Mg4Al3 (#12) by r²SCAN => absorption cross section per particle volume (C_abs/V) for a small sphere immersed in water, 400 to 700 nm 4.3 μm²/μm³, absorption cross section per particle volume (C_abs/V) for a small sphere immersed in water, 700 to 1350 nm 1.7 μm²/μm³
La4CuGa3 (#123) by r²SCAN => absorption cross section per particle volume (C_abs/V) for a small sphere immersed in water, 400 to 700 nm 18 μm²/μm³, absorption cross section per particle volume (C_abs/V) for a small sphere immersed in water, 700 to 1350 nm 4.2 μm²/μm³
Ti2MoCo (#225) by r²SCAN => absorption cross section per particle volume (C_abs/V) for a small sphere immersed in water, 400 to 700 nm 8.4 μm²/μm³, absorption cross section per particle volume (C_abs/V) for a small sphere immersed in water, 700 to 1350 nm 3.9 μm²/μm³
Sc5IrAu2 (#55) by r²SCAN => absorption cross section per particle volume (C_abs/V) for a small sphere immersed in water, 400 to 700 nm 17 μm²/μm³, absorption cross section per particle volume (C_abs/V) for a small sphere immersed in water, 700 to 1350 nm 5.9 μm²/μm³
CoIr2Ga4 (#166) by r²SCAN => absorption cross section per particle volume (C_abs/V) for a small sphere immersed in water, 400 to 700 nm 22 μm²/μm³, absorption cross section per particle volume (C_abs/V) for a small sphere immersed in water, 700 to 1350 nm 4.5 μm²/μm³
La2Au3ZnGe4 (#115) by r²SCAN => absorption cross section per particle volume (C_abs/V) for a small sphere immersed in water, 400 to 700 nm 14 μm²/μm³, absorption cross section per particle volume (C_abs/V) for a small sphere immersed in water, 700 to 1350 nm 6.0 μm²/μm³
Zr4PdSn (#124) by r²SCAN => absorption cross section per particle volume (C_abs/V) for a small sphere immersed in water, 400 to 700 nm 17 μm²/μm³, absorption cross section per particle volume (C_abs/V) for a small sphere immersed in water, 700 to 1350 nm 5.2 μm²/μm³
Ti3GeN (#63) by r²SCAN => absorption cross section per particle volume (C_abs/V) for a small sphere immersed in water, 400 to 700 nm 15 μm²/μm³, absorption cross section per particle volume (C_abs/V) for a small sphere immersed in water, 700 to 1350 nm 5.4 μm²/μm³
ZrRhAl (#189) by r²SCAN => absorption cross section per particle volume (C_abs/V) for a small sphere immersed in water, 400 to 700 nm 12 μm²/μm³, absorption cross section per particle volume (C_abs/V) for a small sphere immersed in water, 700 to 1350 nm 5.0 μm²/μm³
PtCu5Au2 (I4/mmm) by r²SCAN => absorption cross section per particle volume (C_abs/V) for a small sphere immersed in water, 400 to 700 nm 22 μm²/μm³, absorption cross section per particle volume (C_abs/V) for a small sphere immersed in water, 700 to 1350 nm 3.9 μm²/μm³
Ba2NiRuO6 (#225) by r²SCAN+U => absorption cross section per particle volume (C_abs/V) for a small sphere immersed in water, 400 to 700 nm 17 μm²/μm³, absorption cross section per particle volume (C_abs/V) for a small sphere immersed in water, 700 to 1350 nm 1.6 μm²/μm³
LaAcTh2Sb4 (#10) by r²SCAN+rVV10 => absorption cross section per particle volume (C_abs/V) for a small sphere immersed in water, 400 to 700 nm 9.5 μm²/μm³, absorption cross section per particle volume (C_abs/V) for a small sphere immersed in water, 700 to 1350 nm 10 μm²/μm³
Nb4C2SbS (#187) by r²SCAN => absorption cross section per particle volume (C_abs/V) for a small sphere immersed in water, 400 to 700 nm 18 μm²/μm³, absorption cross section per particle volume (C_abs/V) for a small sphere immersed in water, 700 to 1350 nm 3.9 μm²/μm³
Mg2Ir2Si (#71) by r²SCAN => absorption cross section per particle volume (C_abs/V) for a small sphere immersed in water, 400 to 700 nm 19 μm²/μm³, absorption cross section per particle volume (C_abs/V) for a small sphere immersed in water, 700 to 1350 nm 10 μm²/μm³
Ni12Sn3Bi (#123) by r²SCAN => absorption cross section per particle volume (C_abs/V) for a small sphere immersed in water, 400 to 700 nm 21 μm²/μm³, absorption cross section per particle volume (C_abs/V) for a small sphere immersed in water, 700 to 1350 nm 2.7 μm²/μm³
PdO2 (#136) by r²SCAN => absorption cross section per particle volume (C_abs/V) for a small sphere immersed in water, 400 to 700 nm 9.3 μm²/μm³, absorption cross section per particle volume (C_abs/V) for a small sphere immersed in water, 700 to 1350 nm 11 μm²/μm³
Nb4SnB2As (P-6m2) by r²SCAN => absorption cross section per particle volume (C_abs/V) for a small sphere immersed in water, 400 to 700 nm 11 μm²/μm³, absorption cross section per particle volume (C_abs/V) for a small sphere immersed in water, 700 to 1350 nm 4.1 μm²/μm³
ThTiPt4Al2 (#166) by r²SCAN => absorption cross section per particle volume (C_abs/V) for a small sphere immersed in water, 400 to 700 nm 17 μm²/μm³, absorption cross section per particle volume (C_abs/V) for a small sphere immersed in water, 700 to 1350 nm 4.3 μm²/μm³
Ni8Pd (#139) by r²SCAN => absorption cross section per particle volume (C_abs/V) for a small sphere immersed in water, 400 to 700 nm 14 μm²/μm³, absorption cross section per particle volume (C_abs/V) for a small sphere immersed in water, 700 to 1350 nm 3.2 μm²/μm³
ordered Zr0.5Ti0.5In (#123) by r²SCAN => absorption cross section per particle volume (C_abs/V) for a small sphere immersed in water, 400 to 700 nm 14 μm²/μm³, absorption cross section per particle volume (C_abs/V) for a small sphere immersed in water, 700 to 1350 nm 5.8 μm²/μm³
CaMgIn (P63/mmc) by r²SCAN => absorption cross section per particle volume (C_abs/V) for a small sphere immersed in water, 400 to 700 nm 23 μm²/μm³, absorption cross section per particle volume (C_abs/V) for a small sphere immersed in water, 700 to 1350 nm 5.3 μm²/μm³
LaCu2Al2 (#139) by r²SCAN => absorption cross section per particle volume (C_abs/V) for a small sphere immersed in water, 400 to 700 nm 20 μm²/μm³, absorption cross section per particle volume (C_abs/V) for a small sphere immersed in water, 700 to 1350 nm 6.4 μm²/μm³
MgMo4Rh5 (#123) by r²SCAN => absorption cross section per particle volume (C_abs/V) for a small sphere immersed in water, 400 to 700 nm 8.2 μm²/μm³, absorption cross section per particle volume (C_abs/V) for a small sphere immersed in water, 700 to 1350 nm 3.0 μm²/μm³
NiHg (#221) by r²SCAN => absorption cross section per particle volume (C_abs/V) for a small sphere immersed in water, 400 to 700 nm 15 μm²/μm³, absorption cross section per particle volume (C_abs/V) for a small sphere immersed in water, 700 to 1350 nm 7.6 μm²/μm³
TaW5Mo2 (#55) by r²SCAN => absorption cross section per particle volume (C_abs/V) for a small sphere immersed in water, 400 to 700 nm 11 μm²/μm³, absorption cross section per particle volume (C_abs/V) for a small sphere immersed in water, 700 to 1350 nm 4.4 μm²/μm³
Ta5Al3 (Cmmm) by r²SCAN => absorption cross section per particle volume (C_abs/V) for a small sphere immersed in water, 400 to 700 nm 12 μm²/μm³, absorption cross section per particle volume (C_abs/V) for a small sphere immersed in water, 700 to 1350 nm 4.5 μm²/μm³
Ta6PtAl (Pm-3) by r²SCAN => absorption cross section per particle volume (C_abs/V) for a small sphere immersed in water, 400 to 700 nm 12 μm²/μm³, absorption cross section per particle volume (C_abs/V) for a small sphere immersed in water, 700 to 1350 nm 2.9 μm²/μm³
Ca2Zn4InGe3 (#115) by r²SCAN => absorption cross section per particle volume (C_abs/V) for a small sphere immersed in water, 400 to 700 nm 10 μm²/μm³, absorption cross section per particle volume (C_abs/V) for a small sphere immersed in water, 700 to 1350 nm 6.4 μm²/μm³
La3Rh2Cu2Si4 (#71) by r²SCAN => absorption cross section per particle volume (C_abs/V) for a small sphere immersed in water, 400 to 700 nm 18 μm²/μm³, absorption cross section per particle volume (C_abs/V) for a small sphere immersed in water, 700 to 1350 nm 6.4 μm²/μm³
TbNi2P2 (I4/mmm) by r²SCAN => absorption cross section per particle volume (C_abs/V) for a small sphere immersed in water, 400 to 700 nm 16 μm²/μm³, absorption cross section per particle volume (C_abs/V) for a small sphere immersed in water, 700 to 1350 nm 6.0 μm²/μm³
Pd4Pt (#87) by r²SCAN => absorption cross section per particle volume (C_abs/V) for a small sphere immersed in water, 400 to 700 nm 13 μm²/μm³, absorption cross section per particle volume (C_abs/V) for a small sphere immersed in water, 700 to 1350 nm 2.6 μm²/μm³
TmMnGe (#189) by r²SCAN => absorption cross section per particle volume (C_abs/V) for a small sphere immersed in water, 400 to 700 nm 14 μm²/μm³, absorption cross section per particle volume (C_abs/V) for a small sphere immersed in water, 700 to 1350 nm 5.3 μm²/μm³